We ran r2SCAN on Au substituting for Pt (next to 3 Ca, 4 Pt, 3 Sn and 1 Y) in CaPt$_{4}$Sn$_{2}$Y (space group P-6m2) (1 out of 16) and found that its ΔE$_{sub}$ is 0.42 eV. We ran SevenNet-0 (machine-learned potential) on S substituting for Cl in ClF$_{6}$K (space group R-3) (1 out of 4) and found that its ΔE$_{sub}$ is -7.30 eV.